First-principles data

crystal & symmetry & functional & result \\
\hline
NbVO$_4$ & C2/c, no. 15 & HSE06 & calculated E$_g$^dir 2.23 eV \\
PbGa$_2$Br$_2$Cl$_2$ & C2/m, no. 12 & r2SCAN+rVV10 & energy above the convex hull 149 meV/atom; cohesive energy E$_c$ 2.96 eV/atom; volumetric mass density 4.51 g/cm3; SOC-corrected formation energy -0.808 eV/atom \\